{"formula": "Ti2Pt2In", "case": "thin (100)-oriented layer, about 7 Å thick (on the ordered crystal's own axes), with Pd for the outermost Pt", "xc": "GGA-PBEsol", "avg. NN distance rNN [Å]": 2.619, "out-of-plane distance between the outermost atoms [Å]": 5.611, "nearest-neighbour separation between a substitutional atom and the host film [Å]": 2.681}
{"formula": "tetragonal Y3PdZn2(110) slab", "sg": "P4/mmm", "case": "7.5 Å film", "xc": "r²SCAN", "avg. NN distance rNN [Å]": 2.975, "slab thickness d between the centres of the outermost atoms [Å]": 5.007, "minimum nearest-neighbour distance [Å]": 2.830}
{"formula": "trigonal Ir2Rh7(11-20) slab", "sg": "P-31m", "case": "4.6 Å film", "xc": "r²SCAN", "avg. NN distance rNN [Å]": 2.533, "slab thickness d between the centres of the outermost atoms [Å]": 3.343, "minimum nearest-neighbour distance [Å]": 2.506}
{"formula": "half-Heusler NiMnSb(110) slab", "sg": "F-43m", "case": "10.3 Å film", "xc": "GGA-PBEsol", "avg. NN distance rNN [Å]": 2.471, "slab thickness d between the centres of the outermost atoms [Å]": 8.447, "minimum nearest-neighbour distance [Å]": 2.372}
{"formula": "monoclinic BiSbSe2Te", "sg": "P2_1/m", "case": "2D sheet, 2 layers", "xc": "HSE06+D3", "avg. NN distance rNN [Å]": 2.798, "out-of-plane distance between the outermost atoms [Å]": 17.30, "mean interlayer distance [Å]": 10.06}
{"formula": "monoclinic Au2Cu3Al2(001) slab", "sg": "C2/m", "case": "12.6 Å film", "xc": "r²SCAN", "avg. NN distance rNN [Å]": 2.553, "slab thickness d between the centres of the outermost atoms [Å]": 11.09, "minimum nearest-neighbour distance [Å]": 2.493}
{"formula": "orthorhombic Co3Ga2Ge2(100) slab", "sg": "Immm", "case": "3.9 Å film", "xc": "r²SCAN", "avg. NN distance rNN [Å]": 2.352, "slab thickness d between the centres of the outermost atoms [Å]": 2.480, "minimum nearest-neighbour distance [Å]": 2.301}
{"formula": "tetragonal Mg5Rh4In(110) slab", "sg": "P4/mmm", "case": "4.4 Å film", "xc": "r²SCAN", "avg. NN distance rNN [Å]": 2.649, "slab thickness d between the centres of the outermost atoms [Å]": 3.129, "minimum nearest-neighbour distance [Å]": 2.552}
{"formula": "Au3SnBi3", "case": "thin (10-11)-oriented layer, about 14 Å thick (on the ordered crystal's own axes), with Pb for the outermost Bi", "xc": "GGA-PBEsol", "avg. NN distance rNN [Å]": 2.819, "out-of-plane distance between the outermost atoms [Å]": 11.49, "nearest-neighbour separation between a substitutional atom and the host film [Å]": 2.848}
{"formula": "tetragonal Fe2Co4CGe2(101) slab", "sg": "I4/mmm", "case": "4.1 Å film", "xc": "GGA-PBEsol", "avg. NN distance rNN [Å]": 1.994, "slab thickness d between the centres of the outermost atoms [Å]": 2.758, "minimum nearest-neighbour distance [Å]": 1.855}
{"formula": "tetragonal VPd2Ag(110) slab", "sg": "P4/mmm", "case": "9.8 Å film", "xc": "r²SCAN", "avg. NN distance rNN [Å]": 2.587, "slab thickness d between the centres of the outermost atoms [Å]": 8.194, "minimum nearest-neighbour distance [Å]": 2.420}
{"formula": "CaCu2Zn2", "sg": "I4/mmm", "case": "(100) surface, 4.1 Å film", "xc": "r²SCAN", "avg. NN distance rNN [Å]": 2.500, "slab thickness d between the centres of the outermost atoms [Å]": 2.505, "minimum nearest-neighbour distance [Å]": 2.401}
{"formula": "Pt7Ni4", "sg": "P-1", "case": "(100) surface, 13.6 Å film", "xc": "GGA-PBEsol", "avg. NN distance rNN [Å]": 2.572, "slab thickness d between the centres of the outermost atoms [Å]": 12.74, "minimum nearest-neighbour distance [Å]": 2.488}
{"formula": "tetragonal Pb4SnSSe4(100) slab", "sg": "I4/m", "case": "14.3 Å film", "xc": "r²SCAN", "avg. NN distance rNN [Å]": 2.852, "slab thickness d between the centres of the outermost atoms [Å]": 13.41, "minimum nearest-neighbour distance [Å]": 2.734}
{"formula": "orthorhombic Cd5S3Se2(100) slab", "sg": "Immm", "case": "5.8 Å film", "xc": "r²SCAN", "avg. NN distance rNN [Å]": 2.684, "slab thickness d between the centres of the outermost atoms [Å]": 4.017, "minimum nearest-neighbour distance [Å]": 2.623}
{"formula": "AuAgIn4", "sg": "P4/mmm", "case": "(101) surface, 3.8 Å film", "xc": "r²SCAN", "avg. NN distance rNN [Å]": 2.780, "slab thickness d between the centres of the outermost atoms [Å]": 1.470, "minimum nearest-neighbour distance [Å]": 2.772}